First-principles data

With MACE-MPA-0+D3(BJ) (machine-learned potential), we obtain for Al4Te2SeS in P3m1, trigonal a wavenumber of the lowest-lying optical phonon at the Brillouin zone centre (negative if imaginary) of 28.90 cm-1.

With DFT-PBE, we obtain for Ba2TiSnO6 in P4/mmm, tetragonal an a of 5.794 angstrom, a lattice constant c of 4.120 angstrom, a density of 6.451 g/cm³, an average distance from each atom to its closest neighbor of 2.193 angstrom, a minimum first-shell coordination distance d_min of Ba of 2.897 angstrom and a longest Ba–neighbour distance in the first coordination sphere of 2.906 angstrom.

With MS2, we obtain for PtNiGe2 in Pmn21 a density of electronic states g(E) within roughly 0.2 eV on either side of the Fermi level of 0.278 states/eV per atom.

With hybrid DFT (HSE06), we obtain for Cd4Se3S in P-43m a theoretical VBM–CBM gap of 1.7 eV.

With rVV10, we obtain for AlB2N2As in Cm, monoclinic an average electron effective mass of 0.48 m₀.

With DFT-PBE, we obtain for ZrTiSi2 in P2_1/m, monoclinic (+1% (100) biaxial strain) an atomic volume of 17 A^3/atom.

Calculations on Mg4PbP2Bi2 in P4/mmm with MACE-MPA-0 (machine-learned potential) yield a stiffness matrix element C44 of 8.45 GPa, an isotropic Poisson ratio (VRH) of 0.357, a polycrystalline P-wave velocity of 3.427 km s⁻¹, an isotropic aggregate VS of 1.617 km s⁻¹ and a Debye temperature derived from elastic moduli of 177.0 K.

Calculations on Cs3RbF4 in Cmmm, orthorhombic with PET-MAD-S 1.6 (machine-learned potential) (remark: without LO-TO splitting) yield an ω_max(Γ) of 240 cm-1.